Computed values

- ilmenite-type ZnTiO3 (R-3, No. 148), substrate: sapphire(0001): DFT-r2SCAN film strain on (0001) sapphire in the best-matching simple epitaxial relationship 6.1 %, ε_misfit (best symmetry-preserving match on α-Al₂O₃(0001)) 6.1 %, in-plane strain ε at the optimal simple symmetry-retaining epitaxial match with sapphire(0001) 6.1 %